Computed values

## glassy InGaZnO₄, O atom (bonded to 1 In, 1 Ga and 1 Zn; 3.53 Å from the defect) at an O vacancy (charge 0; the missing O was bonded to 1 Ga and 2 Zn; nearest metals Zn at 1.8 Å, Zn at 2.4 Å, Ga at 3.5 Å, Zn at 3.6 Å and Zn at 3.6 Å)
HSE06 on r2SCAN geometries results
remark: such values missed their lab check; a learned potential made the glass; it may ionize in a larger cell; includes a lasting rearrangement of the glass
quadrupole coupling C_Q of ¹⁷O: 5.28 MHz